Simulation summary

At the DFT-LDA level, Zr$_{2}$HfSiO$_{8}$ (space group I$\bar{4}$2m) (remark: doubtful: it includes the strain energy of another functional's geometry) shows an energy of mixing from Zr3SiO8 and Hf3SiO8 in the I-42m structure of -1.503 meV/atom.